{"formula": "individual gold atom adsorbed on the (110) surface of molybdenum under an equibiaxial compressive strain of 3%", "xc": "r²SCAN+rVV10", "nearest Mo neighbor distance in the transition-state geometry of the most favorable hop [Å]": 2.63, "transition-state height above the clean surface's topmost atom, for the lowest-barrier hop [Å]": 2.25, "Bader charge at the transition state for the most favourable hop [e]": -0.51, "magnitude of the adatom's Hirshfeld magnetic moment (spin only) at the easiest hop's transition state [Bohr magnetons]": 0.00}
{"formula": "reaction Rh(MeCp)* + H* → Rh* + MeCpH* on Rh(100)", "case": "MeCpH: 1-methylcyclopentadiene", "xc": "harmonic transition-state theory on RPBE//rev-vdW-DF2", "remark": "the saddle is only one stage's, and another may be higher; the barrier may be far too high, as the path may not begin at the reactant's lowest pose; DFT didn't follow the whole path", "log10 of the reverse rate coefficient in s⁻¹ per surface site at 300 °C, for unit coverages of the reacting species": 5.7}
{"formula": "Ti on Ga's site with added H near the interface of amorphous Al2O3 on β-Ga2O3(-201)", "case": "2.3 Å into the β-Ga2O3 from interface 1", "xc": "TASK", "remark": "one site in one model; its depth differs with its charge; not checked against measurements", "thermodynamic transition level ε(+2/+1) relative to the β-Ga₂O₃ VBM [eV]": 3.15, "thermodynamic transition level ε(+1/-1) relative to the β-Ga₂O₃ VBM [eV]": 3.81}
{"formula": "AlH(hfac) adsorbed on Cu(111)", "case": "hfac: hexafluoroacetylacetonate", "xc": "rev-vdW-DF2", "net atoms-in-molecules (AIM) charge of the adsorbate [e]": 0.40, "work function change upon adsorption at one adsorbate per 1.41 nm² [eV]": -0.19, "highest harmonic vibrational frequency of the adsorbate [cm⁻¹]": 3162}
{"formula": "amorphous Ga-Zn-O with Ga:Zn = 2:1", "case": "Ga atom (with a share of the trapped electrons; neighbours O at 1.87, 1.90 and 1.93 Å; nearest metal Ga at 2.46 Å; 3.48 Å from the defect) at an O vacancy holding one H (charge -1; as H on metal; the missing O was bonded to 2 Ga and 1 Zn; nearest metals Ga at 1.6 Å, Zn at 1.8 Å, Ga at 3.1 Å, Zn at 3.4 Å and Ga at 3.5 Å)", "xc": "HSE06 ΔSCF on r²SCAN geometries", "remark": "not checked against measurements; a learned potential made the glass; metals trap two of the electrons; without the cell's charged background, about 0.2 eV higher per unit of positive charge", "Ga 2p core-level binding energy shift relative to the Ga average in the defect-free film [eV]": -0.76}
{"formula": "WSi2", "sg": "I4/mmm", "case": "Cl trapped at a vacancy of Si, Cl next to 5 W and 5 Si", "xc": "DFT (r2SCAN)", "shortest Cl-W interatomic distance [Å]": 2.40, "shortest Cl-Si interatomic distance [Å]": 2.63, "distance from Cl to the nearest ideal Si lattice site (vacant) [Å]": 0.23}
{"formula": "AlCl3 adsorbed on Al-terminated RuAl(100) precovered with 1.9 chd per nm²", "case": "1.61 nm² cell, chd: 1,3-cyclohexadiene", "xc": "rev-vdW-DF2", "net atoms-in-molecules (AIM) charge of the adsorbate [e]": -0.45, "ΔΦ (after minus before adsorption) [eV]": 0.36, "highest harmonic vibrational frequency of the adsorbate [cm⁻¹]": 440}
{"formula": "breaking of the Si-O bond of SiH₃-OH by acid hydrolysis with H₃O⁺ as the aqueous etchant", "case": "3 further explicit waters, etchant at 1 mol/L, associative path", "xc": "r²SCAN-D4/SMD//B3LYP-D4", "remark": "this method missed its lab check; the change with temperature is unreliable; probably too high, as the hydronium must stay beside the bond", "log10 k (Eyring, per bond, k in s⁻¹, 80 °C, 1 M etchant)": 4.6, "log10 k (Eyring, per bond, k in s⁻¹, 160 °C, 1 M etchant)": 4.8}
{"formula": "amorphous Ga-Zn-O with Ga:Zn = 1:5", "case": "Zn atom (bonded to 4 O; 3.28 Å from the defect) at an O vacancy with one H 2.6 Å away (charge -1; as H on metal; the missing O was bonded to 1 Ga and 2 Zn; the metals nearest to the vacant site are Zn at 1.4 Å, Zn at 1.5 Å, Zn at 1.8 Å, Ga at 2.5 Å and Zn at 2.9 Å)", "xc": "LAK on r²SCAN geometries", "remark": "such values missed their lab check; a learned potential made the glass; it may ionize in a larger cell; metals trap two of the electrons, and in HSE06 such forms are almost never as stable as charge +1", "⁶⁷Zn NMR quadrupolar coupling parameter C_Q [MHz]": 12.4}
{"formula": "ZnTe", "sg": "#216", "case": "H interstitial defect, charge -1, no free-carrier scattering, 1e20 defects/cm³", "xc": "HSE06 (partly with r²SCAN force constants) + T-matrix and Boltzmann transport", "remark": "the same calculation in r2SCAN missed its lab check on dopants that give free carriers; the defect's scattering is probably a little low; rough, as an atom is too loosely held to be harmonic", "lattice thermal conductivity suppression (1 − κL/κL,0) at 300 K [%]": 62, "defect contribution to the thermal resistivity at 300 K [m K/kW]": 91}
{"formula": "reaction Ti(CH3CH(CH3)O)(CH3C(CH3)O)* → Ti(CH3CH(CH3)O)* + CH3C(CH3)O* on Si/Ti-terminated Ti5Si3(0001)", "xc": "RPBE//rev-vdW-DF2", "remark": "this method puts whole depositions too far uphill; the program warned about an electronic state", "reaction energy for separately adsorbed reactants and products [eV]": -0.05}
{"formula": "CdSe", "sg": "P63mc", "case": "O on Se's site at the I2 stacking fault on (0001), charge 0", "xc": "r²SCAN (VASP)", "remark": "not checked against measurements", "segregation energy at the site closest to the fault plane (negative = bound) [eV]": 0.022, "segregation energy at the lowest-energy site near the fault (negative = bound) [eV]": -0.002, "change in the fault energy per 1% of sites (of the Se sites, estimated for a dilute random solution) [mJ/m²]": 0.2}
{"formula": "monoclinic HfO₂", "case": "Li atom occupying a Hf lattice site, charge -1, C1 symmetry", "xc": "RPBE at r²SCAN's lattice", "average Li–O bond length over 2 bonds to the defect Li [Å]": 1.972, "O–O bond length at the defect [Å]": 1.493}
{"formula": "sapphire (Al₂O₃)", "case": "Al vacancy defect neighboring a Zn atom occupying an Al lattice site, charge -2, spin 1, about C1 symmetry, nucleus: O with 4 Al at 1.85 to 2.08 Å, 2.29 Å from the atom with the most spin", "xc": "DD-PBE0 on HSE06 geometries", "isotropic ¹⁷O hyperfine constant A_iso [MHz]": -18.0, "uniaxial hyperfine constant b of the oxygen-17 nucleus (A∥ = a + 2b) [MHz]": -10.6, "¹⁷O CQ [MHz]": 3.27, "Voronoi spin population of the atom [electrons]": 0.119}
{"formula": "bixbyite-structure Y₂O₃(111) fluorinated to 3.1 F per nm²", "case": "ligand transfer F* + Al(CH3)3 → CH3* + AlF(CH3)2, which hands CH3 to a top Y atom (originally bonded to 3 O and 3 F), 1.94 nm² cell", "xc": "HSE06-D3(BJ)//r²SCAN+rVV10", "remark": "not checked against measurements", "reaction energy from the separated reactants to the separated products [eV]": 0.84, "E(adsorbed products) − E(separated reactants) [eV]": -2.13, "E_des(product) [eV]": 2.97}
{"formula": "Si–N bond cleavage by aqueous HF₂⁻ in the silicon nitride cluster model Si(OH)₃-NHSi(NH₂)₃", "case": "3 further explicit waters, etchant at 1 mol/L, associative path", "xc": "LC-ωPBE-D3(BJ)/SMD//B3LYP-D4", "remark": "this method missed its lab check; the vibrations don't confirm a saddle", "Gibbs free energy of TS2 (Si–N bond cleavage) relative to the separated reactants at 25 °C [kJ/mol]": 16.6}
{"formula": "non-crystalline In₂O₃", "case": "H atom (neighbours In at 1.87 Å (which has 5 O); nearest O at 2.53 and 2.64 Å) at an O vacancy with one H 2.6 Å away (charge -1; as H on metal; the missing O was bonded to 4 In; the metals nearest to the vacant site are In at 1.8 Å, In at 2.1 Å, In at 2.3 Å, In at 3.0 Å and In at 3.9 Å)", "xc": "DFT (r2SCAN)", "remark": "such values missed their lab check, which had only other elements; a learned potential made the glass; it may ionize in a larger cell; metals trap two of the electrons, and in HSE06 such forms are almost never as stable as charge +1", "²H QCC (C_Q) [MHz]": 0.039, "quadrupolar asymmetry": 0.21}
{"formula": "clean Ti(0001) single-crystal surface", "case": "ordered monolayer of the thiol C18H38S (R-SH → RS* + ½ H2, R = octadecyl), 3.85 molecules per nm², 2 per cell", "xc": "r²SCAN+rVV10 on rev-vdW-DF2 geometries", "remark": "not checked against measurements; r2SCAN+rVV10's magnetism here may be an artefact", "substrate work function before coating [eV]": 4.63}
{"formula": "tetragonal PbTiO3", "sg": "P4mm", "case": "Ce on Pb's site", "xc": "r²SCAN with HSE06 band edges", "remark": "less sure for a partly filled d or f shell; the host's gap is unsure; not checked against measurements", "(2+/+) double donor level above the valence band [eV]": 1.27, "(2+/+) double donor level below the conduction band [eV]": 1.79}
{"formula": "gaseous MoO2(acac)Cl", "case": "acac: acetylacetonate", "xc": "ωB97X-D3(BJ)", "net dipole moment [D]": 7.76}
{"formula": "ligand-exchange pathway from SiH₂Br₂ + BH₃ to SiH₃Br + BH₂Br in the gas phase", "xc": "transition-state theory with Eckart tunneling on ωB97M-V//ωB97X-D3(BJ)", "remark": "not checked against measurements", "log10 k_HPL at 100 °C (k in cm³/molecule/s)": -19.9, "log10 k_HPL at 200 °C (k in cm³/molecule/s)": -18.5, "log10 k_HPL at 300 °C (k in cm³/molecule/s)": -17.6, "log10 k_HPL at 400 °C (k in cm³/molecule/s)": -16.9}
{"formula": "a-SiO₂ surface at a coverage of 4.1 Si-CH₃ nm⁻²", "case": "etch step (*O)2Si(CH3)2 + HF(g) + NH3(g) → (*O)2SiF(CH3) + CH4(g) + NH3(g) (HF replacing CH3, with NH3 as the proton's relay), at the Si that starts bonded to O at 1.64, O at 1.65, C at 1.84 and C at 1.85 Å, whose 1.84 Å bond breaks, 1.45 nm² cell", "xc": "transition-state theory on HSE06-D3(BJ)//r²SCAN+rVV10", "remark": "r2SCAN+rVV10 missed its lab check on barriers; a higher saddle may lie on the way; may include the release of crowding strain; one patch of a glass that a learned potential made; one site of one small amorphous model", "log₁₀ of the surface reaction rate constant k (s⁻¹) from the adsorbed state at 25 °C": -17.2, "log₁₀ of the surface reaction rate constant k (s⁻¹) from the adsorbed state at 250 °C": -4.9, "log₁₀ of the surface reaction rate constant k (s⁻¹) from the adsorbed state at 600 °C": 1.5}
{"formula": "amorphous In-Ga oxide (In:Ga = 1:1)", "case": "O atom (neighbours Ga at 1.84 Å (which has 3 O), In at 2.15 Å (6 O), In at 2.16 Å (5 O); 2.44 Å from the defect) at an O vacancy holding one H (charge -1; as H on metal; the missing O was bonded to 2 In and 1 Ga; nearest metals Ga at 1.5 Å, In at 1.8 Å, In at 2.3 Å, Ga at 3.0 Å and Ga at 3.3 Å)", "xc": "DFT (r2SCAN)", "remark": "not checked against measurements; a learned potential made the glass; it may ionize in a larger cell; metals trap two of the electrons, and in HSE06 such forms are almost never as stable as charge +1; without the cell's charged background, about 0.2 eV higher per unit of positive charge; with the core hole its sign may differ", "initial-state contribution to the O 1s binding energy shift from the average over O atoms in the defect-free film [eV]": -0.74, "initial-state O 1s core-level shift (CLS) from the same atom's binding energy in the pristine structure [eV]": -0.56}
{"formula": "wurtzite GaN with Li on 4.17% of the cation sites and Ta on 4.17% of the cation sites", "case": "stress-free, one quasi-random Ga44Li2Ta2N48 cell", "xc": "DFT (r2SCAN)", "remark": "not checked against measurements", "c-axis longitudinal speed of sound under open-circuit conditions [km/s]": 7.64}
{"formula": "adsorbate-free β-Si₃N₄(0001)", "case": "C atom (in C6H17N2Si; bonded to 2 H and Si, and to Si of the surface) of reacted SiMe2(NMe2)2 (split into C6H17N2Si (on N and Si) and H (on N)), coverage 0.67 per nm²", "xc": "HSE06 ΔSCF on r²SCAN+rVV10 geometries", "remark": "its lab check passed, but had no case like this; the surface is metastable, as it has a lower form; other products may be lower", "C 1s core-level binding energy (CLBE, from the surface's pre-adsorption vacuum level, aligned to one measured peak) [eV]": 289.34}
{"formula": "amorphous Ru24Mo36N40", "case": "melt-quenched", "xc": "DFT (PBEsol)", "remark": "a learned potential made the glass", "Fermi-level density of states [states/(eV atom)]": 0.56}
{"formula": "clean Au(111) single-crystal surface", "case": "ordered monolayer of the sulfonic acid C12H26O3S (R-SO3H → RSO3* + ½ H2, R = dodecyl), 4.58 molecules per nm², 1 per cell", "xc": "rev-vdW-DF2", "remark": "this kind of calculation missed its lab check; such tilts were far too large; without the herringbone reconstruction", "chain tilt angle from the surface normal [°]": 38}
{"formula": "initially clean TiN(100) surface with Cl added to a coverage of 8.4 × 10¹⁴ cm⁻²", "case": "recoil ejection of TiCl from the surface, kick along the outward normal to the group TiCl as a whole, which has 5 Ti-N bonds to the surface and whose Ti lies 2.21 Å below the highest atom, 0.71 nm² cell at 0 K, one trajectory after a recoil of 10.87 eV", "xc": "r²SCAN molecular dynamics", "kinetic energy of the TiCl centre-of-mass motion normal to the surface after 89.16 fs [eV]": 4.82, "kinetic energy of the TiCl centre-of-mass motion normal to the surface after 105.13 fs [eV]": 3.93, "kinetic energy of the TiCl centre-of-mass motion normal to the surface after 121.13 fs [eV]": 2.99, "kinetic energy of the TiCl centre-of-mass motion normal to the surface after 140.78 fs [eV]": 2.09, "kinetic energy of the TiCl centre-of-mass motion normal to the surface after 166.04 fs [eV]": 1.50, "kinetic energy of the TiCl centre-of-mass motion normal to the surface after 194.11 fs [eV]": 1.30}
{"formula": "SiO₂(C₉H₆NO)(OH)²⁻ ion in water solution", "case": "tetrahedral, singlet, ligand bound by 1 phenolic O; ligand, in any protonation state: 8-hydroxyquinolinate", "xc": "B3LYP-D4/C-PCM with no outer waters", "r(O–H) for the most positive H [Å]": 0.968, "zero-point vibrational energy [kJ/mol]": 395.8, "CN(Si)": 4}
{"formula": "amorphous In-Zn-O with In:Zn = 2:1", "case": "O atom (bonded to 2 In and 1 Zn; 3.33 Å from the defect) at an O vacancy (charge +2; the missing O was bonded to 2 In and 2 Zn; nearest metals Zn at 2.0 Å, In at 2.2 Å, Zn at 2.3 Å, In at 2.4 Å and In at 3.6 Å)", "xc": "HSE06 on r²SCAN geometries", "remark": "such values missed their lab check; a learned potential made the glass; includes a lasting rearrangement of the glass", "NQCC C_Q for ¹⁷O [MHz]": 4.76}
{"formula": "amorphous In-Ga-Zn oxide (In:Ga:Zn = 1:2:1)", "case": "O atom (bonded to 1 In and 2 Ga; 2.94 Å from the defect) at interstitial H (charge +1; as a hydroxyl; nearest metals Ga at 2.3 Å, Ga at 2.6 Å, In at 2.7 Å, Ga at 2.8 Å and In at 3.0 Å)", "xc": "DFT (r2SCAN)", "remark": "such values missed their lab check; a learned potential made the glass", "NQCC C_Q for ¹⁷O [MHz]": 5.95, "quadrupolar asymmetry": 0.38}
{"formula": "4H-SiC", "sg": "P63mc", "case": "vanadium (V, which isn't a vacancy) on Si's site next to interstitial C, 4H polytype, charge 0, spin 1/2, on the quasi-cubic site of Si, about Cs symmetry, nucleus: C with 1 C at 1.34 Å, 1 Si at 1.75 Å and 1 V at 1.87 Å, part of the defect, 1.87 Å from the atom with the most spin", "xc": "r²SCAN on HSE06 geometries", "remark": "in a test radical the isotropic part was over 25% off the all-electron value", "isotropic HFCC for ¹³C [MHz]": 28.1, "axial component b of the carbon-13 hyperfine tensor (A∥ = a + 2b) [MHz]": 18.3}